At the HSE06 on r2SCAN geometries level, Pt_Si at the vacancy-type Frank partial in Si in Fd$\bar{3}$m (Burgers vector 1/3⟨111⟩, line along ⟨110⟩, fault plane (111), core structure: 5/7 ring, with every atom fourfold, one defect per 15.4 Å of line) (remark: not checked against measurements) shows a bulk defect level (0/-1) above E$_{v}$ of 0.88 eV.
At the HSE06 on r2SCAN geometries level, an O atom (bonded to 2 In and 2 Zn; 2.74 Å from the defect) at interstitial H (charge -1; as H on metal; nearest metals In at 1.8 Å, In at 2.1 Å, Zn at 2.2 Å, Zn at 2.4 Å and Zn at 3.2 Å) in a-In–Ga–Zn–O with cation ratio In:Ga:Zn = 1:1:4 (remark: such values missed their lab check; a learned potential made the glass; usually not the lowest form at this charge; the sign means little, as η is near 1) shows an electric quadrupole coupling constant C_Q of the O-17 nucleus of 1.51 MHz.
At the r²SCAN level, Ag solute at the CSL-matched Cu(111)‖Mo(110) interface (minimum-energy site, one solute / 1.11 nm², 10:8 surface supercell match, θ = 5.3°, Mo strains 0.3% and -1.7%) (remark: an idealized interface, with no sites tried inside the Mo) shows a closest Ag-Cu separation at the solute atom of 2.57 angstrom, a Bader charge of solute Ag of -0.17 e and a Voronoi atomic volume of segregated Ag of 12.5 Å^3.
At the r2SCAN on HSE06 geometries level, the Be–P complex (Be$_{\mathrm{Si}}$–P$_{\mathrm{C}}$) in 4H-SiC in P6$_{3}$mc (4H polytype, Si(h) and C(k) sites, q = 0, S = 1/2, ~C1) shows a sum of Be atomic spin populations of 0.05 electrons, a sum of C atomic spin populations of 0.65 electrons, a sum of P atomic spin populations of 0.22 electrons and a sum of Si atomic spin populations of 0.08 electrons.
At the transition-state theory with Eckart tunneling on PBE0-D3(BJ)//ωB97X-D3(BJ) level, BCl$_{3}$ + CH$_{3}$CH$_{2}$OH → BCl$_{2}$OCH$_{2}$CH$_{3}$ + HCl (gas-phase protonolysis) (remark: the same calculation in ωB97M-V missed its lab check on rates) shows a log10(k$_{∞}$/cm³ molecule⁻¹ s⁻¹) at 100 °C of -16.0, a log10(k$_{∞}$/cm³ molecule⁻¹ s⁻¹) at 200 °C of -15.7, a log10(k$_{∞}$/cm³ molecule⁻¹ s⁻¹) at 300 °C of -15.4 and a log10(k$_{∞}$/cm³ molecule⁻¹ s⁻¹) at 400 °C of -15.2.
At the r²SCAN level, an In atom (with a share of the trapped electrons; neighbours O at 2.07, 2.10, 2.26 and 2.29 Å; nearest metal In at 2.83 Å; 1.98 Å from the defect) at an O vacancy holding one H (charge -1; as H on metal; the missing O was bonded to 2 In and 2 Zn; nearest metals In at 1.7 Å, In at 2.0 Å, Zn at 2.3 Å, Zn at 2.9 Å and Ga at 3.6 Å) in a-In–Ga–Zn–O with cation ratio In:Ga:Zn = 5:1:3 (remark: not checked against measurements; a learned potential made the glass; it may ionize in a larger cell; metals trap two of the electrons, and in HSE06 such forms are almost never as stable as charge +1; without the cell's charged background, about 0.2 eV higher per unit of positive charge; with the core hole its sign may differ) shows an initial-state contribution to the In 1s binding energy shift from the average over In atoms in the defect-free film of 0.03 eV and an initial-state chemical shift of the In 1s XPS binding energy from the same atom's defect-free value of 0.36 eV.
According to HSE06 ΔSCF on r2SCAN+rVV10 geometries, a Zn atom (in C2H5Zn; bonded to C, and to 2 O of the surface) of the adsorbed product of the step O-H* + ZnEt2 → O-ZnEt* + C2H6 on GaAs(110) surface with every topmost Ga capped by one OH and every topmost As by one H (surface coverage 0.74 nm⁻²) (remark: its lab check passed, but had no case like this; the surface is metastable, as it has a lower form; its calibration, in a metal, may not carry over; the product may have lower forms) has a Zn 2p3/2 BE (vs. E$_{vac}$ of the adsorbate-free surface, one-point calibration to experiment) of 1026.17 eV.
According to r²SCAN, an ordered substitutional alloy with Zr occupying 1/16 of the Ru sites in Ru in P6$_{3}$/mmc (cell formula Ru$_{15}$Zr, SG P$\bar{6}$m2, charge 0, tensile axis [0001], other σ$_{ij}$ = 0) (remark: run without spin, though a magnetic state lies lower at the highest stress) has a length of the most stretched Ru–Ru bond at 0% tensile strain of 2.670 angstrom, a length of the most stretched Ru–Ru bond at 1% tensile strain of 2.687 angstrom, a length of the most stretched Ru–Ru bond at 2.5% tensile strain of 2.713 angstrom, a length of the most stretched Ru–Ru bond at 5% tensile strain of 2.759 angstrom, a length of the most stretched Ru–Ru bond at 7.5% tensile strain of 2.823 angstrom and a length of the most stretched Ru–Ru bond at 8.8% tensile strain of 2.871 angstrom.